DFT-r2SCAN predicts that Sn on the N site (Sn_N) in niobium(III) nitride in P6̄m2 (chemical potentials bounded by the elemental phases or spontaneous vacancy formation, competing compounds not considered) (remark: not checked against measurements) has a heat of solution of bulk tin at the Nb-rich limit of 8.78 eV and a heat of solution of bulk tin at the N-rich limit of 11.43 eV.